At the PET-OMAD, anharmonic (SCPH), static frequency at 300 K, on a structure that the potential relaxed and DFT didn't level, Zn24Be7SiTe32 (space group P-43m) (temperature: 300) shows a static SCPH frequency of the lowest zone-center optical mode at 300 K using an MLIP of 41 cm⁻¹. At the PET-OMat, anharmonic (SCPH), static frequency at 300 K, on a structure that the potential relaxed and DFT didn't level, MnGaO₃ (space group P1̄, no. 2) (temperature: 300) shows a static SCPH frequency of the lowest zone-center optical mode at 300 K using an MLIP of 96 cm⁻¹. According to PET-OMAD, anharmonic (SCPH), static frequency at 300 K, on a structure that the potential relaxed and DFT didn't, AgPN₂ (space group I4̄2d, no. 122) (temperature: 300) has a static SCPH frequency of the lowest zone-center optical mode at 300 K using an MLIP of 91 cm⁻¹. At the PET-MAD, anharmonic (SCPH), static frequency at 300 K, on a structure that the potential relaxed and DFT didn't level, Bi₄Se₅S (space group C2/m, no. 12) (temperature: 300) shows a static SCPH frequency of the lowest zone-center optical mode at 300 K using an MLIP of 22 cm⁻¹.